Q: What does r2SCAN+U+rVV10 give for the (11-1) surface plane of monoclinic Fe1 I2 in C2/m (top layer I, then Fe)?
A: The site-projected magnetic moment of the outermost Fe atoms is 3.60 μ_B.

Task: estimate the r2SCAN+U result for the (101) surface plane of orthorhombic Gd1 O5 Ti2 in Pbam (top layer Ti, then GdO2, pattern: 1 of 2 that end so).
Answer: site-projected magnetic moment of the outermost Gd atoms 6.84 μ_B and site-projected magnetic moment of the outermost Ti atoms 0.43 μ_B

Task: estimate the r2SCAN+U result for the (210) surface plane of cubic RbMnCl3 (top layer a half-occupied layer of RbCl, then MnCl2).
Answer: site-projected magnetic moment of the outermost Mn atoms 4.25 μ_B

Q: What does r²SCAN give for the (001) surface of VRhAs in Pnma (ending in V over As)?
A: The site-projected magnetic moment of the outermost V atoms is 2.16 μ_B.

Task: estimate the r2SCAN+U result for the (110) surface plane of monoclinic Ba2 O9 P2 V1 in C2/c (top layer O, then O and BaO).
Answer: site-projected magnetic moment of the outermost V atoms 0.71 μ_B

Task: estimate the r2SCAN+U result for the (10-1) surface of La2NiMnO6 in P21/c (ending in O over O and O).
Answer: site-projected magnetic moment of the outermost Mn atoms 2.62 μ_B and site-projected magnetic moment of the outermost Ni atoms 1.62 μ_B

Q: What does r²SCAN give for the (011) surface of La5V3O7Se6 in Pmmn (ending in OSe over La)?
A: The site-projected magnetic moment of the outermost V atoms is 1.08 μ_B.

Q: What does r2SCAN+rVV10 give for the (001) surface plane of triclinic C20H28N8Na2NiO6 in P-1 (top layer N (out of CN), then a half-occupied layer of H, C (out of CN), a half-occupied layer of H, C, N (out of CN), a half-occupied layer of H, H, C, N, C (out of CN) and H)?
A: The site-projected magnetic moment of the outermost Ni atoms is 1.64 μ_B.